Simulation summary

Formula & Case & Theory & Remark & ¹⁷O quadrupole coupling constant (C_Q) [MHz] & Electric-field-gradient (EFG) asymmetry η \\
\hline
InGaZnO$_{4}$ (amorphous, low density, 4.75 g/cm³) & O atom (bonded to 1 In and 2 Ga; 2.99 Å from the defect) at interstitial H (charge -1; as H on metal; nearest metals In at 1.9 Å, In at 1.9 Å, Ga at 3.2 Å, Ga at 3.2 Å and Zn at 3.3 Å) & DFT-r2SCAN & such values missed their lab check; a learned potential made the glass; usually not the lowest form at this charge; includes a lasting rearrangement of the glass & 5.22 & 0.41 \\